Computed values

| formula | space group | case | theory | remark | result |
|---|---|---|---|---|---|
| CoCa3O6 | C2/m | - | PBEsol+DMFT | - | largest lasting moment of a d shell in the paramagnet 2.773 μB; largest instantaneous moment of a d shell 3.054 μB |
| CsRb2NbSe3Te | Cm | - | HISS | - | calculated band gap 2.9 eV |
| WC-type RuB | - | biaxially strained by +2% in the (10-10) plane | PBEsol | - | density of states within about 0.2 eV of the Fermi level 0.276 states/eV per atom; mean Fermi velocity 6.566 10⁵ m/s; energy relative to the unstrained cell 16.98 meV/atom; mean in-plane stress, positive in tension 13.22 GPa |
| Si3Se4 | Pbam | - | optB88-vdW | doubtful: it includes the strain energy of another functional's geometry | energy of formation -0.1 eV per atom |
| Sn3GeO8 | P-4m2 | biaxially strained by +1% in the (110) plane | r2SCAN | - | energy relative to the unstrained cell 1.657 meV/atom; mean in-plane stress, positive in tension 2.065 GPa |
| GaAlB2Sb4 | Cm | - | PBEsol | without LO-TO splitting | top optical phonon 555 cm⁻¹ |
| ScGaAl2N4 | Pm | at 16 GPa | r2SCAN | - | calculated smallest direct gap 3.958 eV |
| AsSI | P21/m | lattice fixed to that of AsSBr | r2SCAN+D3(BJ) | - | calculated smallest direct gap 1.531 eV |
| Cu2InPSe4 | I-42m | - | HSE06 | - | volume 24 Å³ per atom |
| Ba4Ge2SeS7 | P1 | - | PET-OMat-S (machine-learned potential) | - | lowest optical phonon at the zone centre (negative if imaginary) 19.24 cm⁻¹ |
| SrMg2BiSb | Cmcm | - | HSE06 | - | highest zone-centre vibration of the computed cell 302.6 cm⁻¹ |
| AlGe2Sb | I-42d | +0.8% biaxial strain in the (001) plane | optB86b-vdW | - | calculated band gap 0.0 eV |